Simulation summary

Compound  Symmetry  Method  Remark  E_form [eV per atom]
monoclinic Ge2In2STe4  Cm, monoclinic  GGA-PBEsol  -  -0.15
cubic Mo4AlSe8  F-43m, cubic  PET-OMat-S (machine-learned potential)  -  -0.65
orthorhombic SnGe2SiO8  Immm, orthorhombic  MACE-MPA-0 (machine-learned potential)  -  -1.98
LaTiSc2O6  R32  MACE-MPA-0 (machine-learned potential)  -  -3.34
rhombohedral Au4In7Sb  R3m, rhombohedral  rSCAN  doubtful: it includes the strain energy of another functional's geometry  -0.24
monoclinic Zn2SO4  P2/c, monoclinic  MACE-MPA-0+D3(BJ) (machine-learned potential)  -  -1.31
hexagonal Ba3NiP2O9  P6_3/mmc, hexagonal  PBE+U  -  -2.68
orthorhombic FePdB  Ima2, orthorhombic  PET-OMat-S (machine-learned potential)  -  -0.05
Fe2CoNiB2  Pma2  PET-OMat-S (machine-learned potential)  -  -0.26
InCuSnBi  P3m1  PET-OMat-S (machine-learned potential)  -  0.09
trigonal In4TeSeS2  P3m1, trigonal  PBE+D3(BJ)  -  -0.46
monoclinic ordered Zr0.5Hf0.5Si  P2_1/m, monoclinic  PET-OMat-S (machine-learned potential)  -  -0.88